Calculated properties

monoclinic Ca2ZrTiO6 (No. 14); r²SCAN; rms displacement at 298 K (Ca, a): 0.083 Å; rms displacement at 298 K (Ca, b): 0.081 Å; rms displacement at 298 K (Ca, c): 0.087 Å; rms displacement at 298 K (Zr, a): 0.060 Å; rms displacement at 298 K (Zr, b): 0.059 Å; rms displacement at 298 K (Zr, c): 0.060 Å
RbMnSb (P4/nmm); r2SCAN+rVV10; rms displacement at 298 K (Rb, c): 0.141 Å; rms displacement at 298 K (Rb, perpendicular to c): 0.135 Å; rms displacement at 298 K (Mn, c): 0.117 Å; rms displacement at 298 K (Mn, perpendicular to c): 0.115 Å; rms displacement at 298 K (Sb, c): 0.118 Å; rms displacement at 298 K (Sb, perpendicular to c): 0.105 Å
SrCd2As2 (P-3m1); r2SCAN+rVV10; rms displacement at 298 K (Sr, c): 0.099 Å; rms displacement at 298 K (Sr, perpendicular to c): 0.100 Å; rms displacement at 298 K (Cd, c): 0.113 Å; rms displacement at 298 K (Cd, perpendicular to c): 0.108 Å; rms displacement at 298 K (As, c): 0.097 Å; rms displacement at 298 K (As, perpendicular to c): 0.093 Å
UOBr3 (P42/mnm); r2SCAN+rVV10; rms displacement at 298 K (U, c): 0.068 Å; rms displacement at 298 K (U, perpendicular to c): 0.135 Å; rms displacement at 298 K (O, c): 0.080 Å; rms displacement at 298 K (O, perpendicular to c): 0.174 Å; rms displacement at 298 K (Br, c): 0.174 Å; rms displacement at 298 K (Br, perpendicular to c): 0.165 Å